{"formula": "CsUZrTe5", "sg": "Pmma", "case": "+2.25% shear strain between [001] and [010]", "xc": "HISS", "largest spin moment on one atom [μB]": 2.068}
{"formula": "NdMgPO", "sg": "R-3m", "xc": "HSE06", "largest spin moment on one atom [μB]": 2.822}
{"formula": "Mg3Mn3Se2Te4", "sg": "#8", "xc": "HSE06", "largest spin moment on one atom [μB]": 4.505}
{"formula": "orthorhombic copper germanate", "sg": "#51", "case": "+4.5% [001]/[100] shear strain", "xc": "HSE06+D3(BJ)", "largest spin moment on one atom [μB]": 0.758}
{"formula": "Cr2O3 (chromium(III) oxide)", "sg": "#71", "case": "parallel spin alignment", "xc": "HLE17", "largest spin moment on one atom [μB]": 3.008, "experiment": "Cr2O3 (R-3c): ordered moment 2.8 μB (for Cr, 4.2 K)"}
{"formula": "CuUKS3", "sg": "#63", "case": "uniaxially strained by +0.5% along [001]", "xc": "HSE06", "largest spin moment on one atom [μB]": 1.874}
{"formula": "SnNiNa2O4", "sg": "#10", "case": "parallel spin alignment", "xc": "MS-PBEl", "largest spin moment on one atom [μB]": 1.652}
{"formula": "URb2Br6", "sg": "#225", "case": "biaxially strained by +4.5% in the (001) plane", "xc": "HSE06", "largest spin moment on one atom [μB]": 1.931}